Formula  System  Functional  Remark  +2/+1 trap level above the valence band edge of 4H-SiC [eV]
O vacancy near the interface of nitrided SiO2 on 4H-SiC(11-20)  z = 3.4 Å into a-SiO$_{2}$ (z = 0 at interface 1), bonding neighbors: 2 Si  HISS  one site in one model; a metastable level in HSE06; the same calculation in HSE06 missed its lab check  0.53